Crystal	Case	Method	Remark	Result
amorphous Ta2O5	reaction Ta-O + NH3 → Ta-NH2 + H-O of one molecule with one Ta-O bond, at one 2.04 Å bond picked for a low transition state, with the attacked Ta bonded to 6 O, and the leaving O to 2 Ta at an angle of 159° to the bond, before the molecule comes	r²SCAN+rVV10	a learned potential made the glass	Bader charge on the attacked Ta atom 2.99 e; atoms-in-molecules (AIM) net charge of the leaving oxygen -1.15 e
vitreous Ta3N5	reaction Ta-N + HF → Ta-F + H-N of one molecule with one Ta-N bond, at one 2.11 Å bond picked for a low transition state, with the attacked Ta bonded to 7 N, and the leaving N to 3 Ta at angles of 91° and 138° to the bond, before the molecule comes	r²SCAN+rVV10	a learned potential made the glass	Bader charge on the attacked Ta atom 2.53 e; atoms-in-molecules (AIM) net charge of the leaving nitrogen -1.47 e